Calculated properties

Q: What does DD-PBE0 on HSE06 geometries give for interstitial Ti in beta-Si3N4 in P63/m (charge +1, spin 3/2, about S6 symmetry)?
A: The total spin population on the N atoms is 0.38 electrons, the total spin population on the Si atoms is 0.24 electrons and the total spin population on the Ti atoms is 2.38 electrons.